Computed values

monoclinic Cu2Sc2P3 (space group C2/m, #12)
functional: r2SCAN
real part of the dielectric function at 633 nm: 8.6
ε2 at 633 nm: 21

monoclinic C6H10EuN3O11P2 (space group C2/c, #15)
functional: r2SCAN+rVV10
E_form: -1.0 eV/atom

K2Hg3Br8 (space group C2/m)
functional: r2SCAN+rVV10
E_form: -1.0 eV/atom

cubic PtNiMo3N (space group P2_13, #198)
functional: r2SCAN
imaginary part of the interband dielectric function at 3 eV: 23
imaginary part of the interband dielectric function at 5 eV: 11

C10H3Br2Cl2IN2 (space group P1)
functional: r2SCAN+rVV10
average Bader charge of C: 0.25 e
average Bader charge of H: 0.10 e
average Bader charge of N: -1.28 e
average Bader charge of I: 0.23 e
average Bader charge of Br: -0.03 e
average Bader charge of Cl: -0.22 e

monoclinic GaCs4Br7 (space group C2, #5)
functional: r2SCAN+rVV10 shifted to the HSE06 gap
refractive index at 589 nm at 57° to the c axis: 1.74
refractive index nb at 589 nm: 1.75
n(589 nm) at 27° from the a axis: 1.76

Pd2AuBr6 (space group C2/m)
functional: r2SCAN+rVV10
effective mass of holes at 10° to the bc-plane normal: 1.5 m_0
b-axis hole effective mass: 9.2 m_0
m* of holes at 10° from the c-axis: 14 m_0

BaSr3Zn8 (space group P3m1)
functional: r2SCAN
absorption cross section per unit volume of a small sphere in water from 400 to 700 nm: 19 μm²/μm³
absorption cross section per unit volume of a small sphere in water from 700 to 1350 nm: 4.9 μm²/μm³

SrAuGa3 (space group I4mm)
functional: r2SCAN
imaginary part of the interband dielectric function at 3 eV: 13
imaginary part of the interband dielectric function at 5 eV: 5.2

orthorhombic MnN2H4SO4 (space group Pccn, #56)
functional: r2SCAN
bulk modulus B0: 38 GPa

monoclinic Ca4Te3Br2 (space group C2/m, #12)
functional: r2SCAN+rVV10 shifted to the HSE06 gap
n(0): 2.16
clamped-ion dielectric permittivity ε(∞): 4.68
refractive index n (λ = 589 nm): 2.28
long-wavelength birefringence: 0.098
birefringence (λ = 589 nm): 0.135
reciprocal dispersive power: 13

YCo4Ge (space group Cmmm)
functional: r2SCAN
average Bader volume of Y: 14.5 Å³
average Bader volume of Co: 13.4 Å³
average Bader volume of Ge: 18.7 Å³

hexagonal ZnTi4C2Sb (space group P-6m2, #187)
functional: r2SCAN
E_form: -0.7 eV/atom

Na8Fe2O7 (space group P21/c)
functional: r2SCAN+U
convex hull distance ΔE_hull: 0.0 meV atom⁻¹
D_calc: 2.99 g/cm^3

Ca2FePt4Ge3 (space group P-4m2)
functional: r2SCAN
K: 101 GPa

orthorhombic Al5ZnRu6 (space group Immm, #71)
functional: r2SCAN
E_form: -0.6 eV/atom